| Crystal | Space group | System | Functional | Remark | Result |
|---|---|---|---|---|---|
| amorphous InGaZnO<sub>4</sub> (a-InGaZnO<sub>4</sub>) | - | Zn atom (neighbours O at 1.94, 1.97 and 2.06 Å; nearest metal Zn at 3.19 Å; 1.72 Å from the defect) at an O vacancy (charge +2; the missing O was bonded to 3 In and 1 Zn; nearest metals Zn at 1.7 Å, In at 2.2 Å, In at 2.3 Å, Ga at 3.1 Å and Ga at 3.3 Å) | r²SCAN | not checked against measurements; a learned potential made the glass; includes a lasting rearrangement of the glass; without the cell's charged background, about 0.2 eV higher per unit of positive charge; with the core hole its sign may differ | initial-state Zn 1s binding-energy shift (relative to its element's mean in the defect-free film) 1.16 eV; initial-state Zn 1s binding-energy shift (relative to the same atom without the defect) 0.70 eV |
| Si(111), with one H on each top Si atom | - | etch step (*Si)SiH(OH)2 + H(g) → *Si• + SiH2(OH)2(g) (H• breaking the last Si-Si back bond), 1.15 nm² cell | HSE06-D3(BJ)//r2SCAN+rVV10 | not checked against measurements | reaction energy (from the separated reactants to the separated products) -0.80 eV; reaction energy (from the separated reactants to the adsorbed products, before desorption) -1.18 eV; desorption energy of the gaseous product 0.38 eV |
| gaseous SnFCl3 | - | name: trichlorofluorotin | ωB97M-V//ωB97X-D3(BJ) | not checked against measurements | vertical ionization energy 12.43 eV; adiabatic ionization energy 11.58 eV; vertical electron affinity 1.23 eV; adiabatic electron affinity 2.49 eV; anion vertical detachment energy 3.62 eV |
| one S atom on free-standing graphene with a divacancy | - | - | r2SCAN+rVV10 | barely checked against measurements | binding energy (at its deepest site, against the free atom, positive if bound) 6.10 eV |
| β-Ga2O3 | C2/m | Sn on Ga's site, on the 4i site with 6 O neighbours at a mean 2.00 Å | r²SCAN | - | Bader charge of the Sn atom (defect charge +1) 2.60 e |
| SiC (silicon carbide) | #186 | interstitial Na atom at a (6,2) stacking fault (double Shockley type) on the (0001) plane, 4H, Zhdanov sequence towards the Si face, q = +1 | r2SCAN (VASP) | not checked against measurements; uncertain by about 0.01 eV from the potential step across the fault | segregation energy (on the lowest site in or beside the fault, negative if bound, from the side of the polar fault on which the guest's energy is lower) 1.413 eV |
| amorphous oxide with a metal composition of In:Ga:Zn = 2:3:1 | - | In atom (neighbours O at 2.05, 2.09, 2.13, 2.34 and 2.38 Å; nearest metal Ga at 3.18 Å; 2.23 Å from the defect) at an O vacancy (charge +1; the missing O was bonded to 2 In and 2 Ga; nearest metals Ga at 1.8 Å, Ga at 2.1 Å, In at 2.2 Å, In at 2.5 Å and Zn at 3.3 Å) | HSE06 on r2SCAN geometries | a learned potential made the glass; this form is never the stable one in HSE06 | net s spin on the atom (in its PAW sphere) 0.006 electrons; net p spin on the atom (in its PAW sphere) 0.004 electrons; net d spin on the atom (in its PAW sphere) 0.002 electrons |
| Ce-alloyed polar Pca2₁ ZrO<sub>2</sub> with Ce on 6.25% of cation sites | - | (111) epitaxial film, +3% biaxial strain, alloy modeled by one Zr<sub>30</sub>Ce<sub>2</sub>O<sub>64</sub> SQS | HSE06 on r2SCAN+rVV10 geometries | not checked against measurements | calculated band gap (counting any defect levels) 3.89 eV |
| gaseous IrF2Cl2⁺ | - | singlet, cation of: dichlorodifluoroiridium | ωB97X-D3(BJ) | a ground state's spin is unsure | Hirshfeld charge on the Ir atom 0.80 e; Hirshfeld charge on each F atom -0.06 e; Hirshfeld charge on each Cl atom 0.16 e |
| gaseous AlF3⁻ | - | doublet, anion of: aluminium trifluoride | ωB97X-D3(BJ) | - | Al-F distance (center to ligand) 1.708 Å; F-Al-F angle 109 degrees |
| Si(NHSiH<sub>3</sub>)<sub>2</sub>(NH<sub>2</sub>)-NH<sub>2</sub> + H<sub>3</sub>PO<sub>4</sub> reaction in water (Si–N bond breaking, silicon nitride cluster model) | - | 3 extra explicit H2O, [etchant] = 1 M, associative pathway | PBE0-D3(BJ)/SMD//B3LYP-D4 | this method missed its lab check | Gibbs energy of the reactant complex relative to the separated reactants (25 °C) -15.1 kJ/mol; Gibbs energy of the first transition state relative to the separated reactants (Si-O forms and H transfer, 25 °C) 12.6 kJ/mol; Gibbs energy of the intermediate relative to the separated reactants (adduct, 25 °C) -54.3 kJ/mol; Gibbs energy of the second transition state relative to the separated reactants (Si-N breaks, 25 °C) -35.5 kJ/mol; Gibbs energy of the product complex relative to the separated reactants (25 °C) -111.5 kJ/mol |
| the gas-phase dissociation SiCl2(NMe3) → SiCl2 + NMe3 | - | - | ωB97M-V//ωB97X-D3(BJ) | not checked against measurements | bond dissociation energy at 0 K 1.15 eV |
| LaNiIn<sub>4</sub> | #63 | at the r2SCAN equilibrium geometry, lattice constants ordered a < c < b | HSE06 + Boltzmann transport with a constant relaxation time | the same calculation in r2SCAN missed its lab check on Hall coefficients for a constant mean free path; a component's sign depends on the scattering that is assumed | ordinary weak-field Hall coefficient at 295 K (negative if electron-like) (field along a) 1.75 ×10⁻¹⁰ m³/C; ordinary weak-field Hall coefficient at 295 K (negative if electron-like) (field along b) 2.32 ×10⁻¹⁰ m³/C; ordinary weak-field Hall coefficient at 295 K (negative if electron-like) (field along c) 2.94 ×10⁻¹⁰ m³/C; ordinary weak-field Hall coefficient at 295 K (negative if electron-like) (averaged over directions) 2.33 ×10⁻¹⁰ m³/C |
| ZnO (zinc oxide) | #186 | P substituting for O at a prismatic stacking fault (PSF) on (11-20), fault vector 1/2[1-101], defect charge q = -1 | HSE06 on r2SCAN geometries | not checked against measurements | segregation energy (on the site nearest the fault plane, negative if bound) -0.284 eV |
| SiBr<sub>2</sub>Cl<sub>2</sub> adsorbate on Mo<sub>5</sub>Si<sub>3</sub>(110), Si-terminated | - | - | r2SCAN+rVV10//rev-vdW-DF2 | the same calculation in rev-vdW-DF2 missed its lab check on binding energies | harmonic free energy of adsorption at 10 Pa (200 °C) 0.80 eV; harmonic free energy of adsorption at 10 Pa (300 °C) 1.06 eV; harmonic free energy of adsorption at 10 Pa (400 °C) 1.31 eV |
| amorphous Al2O3 with 7.2 OH per nm² | - | tetrakis(dimethylamido)hafnium adsorbed on a full inhibitor layer of ethanol (bound by EtOH + OH* → C2H5O* + H2O; 5.4 per nm²), 1.11 nm² cell | transition-state theory on optB88-vdW//r2SCAN+rVV10 | not checked against measurements; one patch of a glass that a learned potential made; the slab has a lower form; with estimated vibrations | Arrhenius activation energy of molecular desorption (250 °C) 0.95 eV; log10 of the rate constant of molecular desorption in s⁻¹ (150 °C) 7.8; log10 of the rate constant of molecular desorption in s⁻¹ (250 °C) 9.9; log10 of the rate constant of molecular desorption in s⁻¹ (350 °C) 11.4 |